Computed values

## InS2Se2Ta (Pm, No. 6), two-dimensional (2D) nanosheet, 1 ML
PET-OMat-S+D3(BJ) (machine-learned potential) results
cleaving energy: 0.4 J m-2

## PtS4Sn (C2/m, No. 12), two-dimensional (2D) nanosheet, 1 ML
vdW-DF results
cleaving energy: 0.3 J m-2

## FeH2O2 (P-3m1, No. 164), two-dimensional (2D) nanosheet, number of layers: 3
rev-vdW-DF2 results
remark: doubtful
cleaving energy: 0.5 J m-2

## In6SSe5 (Cm, No. 8), two-dimensional (2D) nanosheet, number of layers: 2
PBE+D3(BJ) results
cleaving energy: 0.3 J m-2